| Formula | Symmetry | Method | VB1–VB2 splitting [eV] |
|---|---|---|---|
| KLiTmF5 (potassium lithium thulium fluoride) | P2_1/c, #14 | r2SCAN meta-GGA | 0.00 |